| Formula | Space group | Method | Shear modulus [GPa] | E-modulus [GPa] |
|---|---|---|---|---|
| NdCdGa | P63mc | DFT-r2SCAN | 47 | 114 |
| K₂Te₂Zn | Ibam | r²SCAN+rVV10 | 9 | 24 |
| CdIn₃Li₄ | P4̄m2 | r²SCAN+rVV10 | 28 | 69 |
| AcHgTl | P6₃mc | r²SCAN+rVV10 | 30 | 76 |
| BiSbO5 | P212121 | DFT-r2SCAN | 28 | 75 |
| B₄Na₃O₁₂Y₃ | P6₃mc | r²SCAN+rVV10 | 43 | 109 |
| BaO₃Zn₂ | Cmc2₁ | r²SCAN+rVV10 | 29 | 81 |
| InO₃Y | R3̄ | DFT-r2SCAN | 62 | 165 |